Simulation summary

Compound  Space group  Case  Theory  Remark  Formation energy with Fermi level at valence band top (charge +2) [eV]  Formation energy with Fermi level at valence band top (charge -1) [eV]  Formation energy with Fermi level at valence band top (charge -2) [eV]
orthorhombic Li₄CaB₂O₆  Pnnm, #58  Ca vacancy (V_Ca), growth conditions giving the lowest defect formation energy  r²SCAN with HSE06 band edges  further charges may be stable  4.65  5.23  7.68